Ti2RhSi2 in No. 12, (001) slab, 7.9 Å film by vdW-DF2 => specific surface energy 1.67 J/m²
Na5Cl4Br in No. 12 by MACE-MPA-0 (machine-learned potential) (remark: without LO-TO splitting) => ω_max(Γ) 195 1/cm
Zr6GeBi2 in P-62m by hybrid DFT (HSE06) => near-Fermi-level density of states (DOS, window half-width ≈ 0.2 eV) 0.291 states/eV per atom
LaRhGe2 in No. 63, (001) slab, 4.3 Å film by r2SCAN+D3(BJ)-ATM => specific surface energy 1.33 J/m²